First-principles data

Compound, Space group, Case, Theory, ΔE_sub [eV]
hexagonal Fe₅Ge₃, P6₃/mcm, "Al atom occupying a Fe lattice site (8-fold site), 1/20 substitution", DFT (PBEsol), 0.73
tetragonal ScRhAu₂, I4̄m2, "Pd atom occupying an Au lattice site (site 2 of 2), 1/16 substitution", HSE06 hybrid DFT, -0.24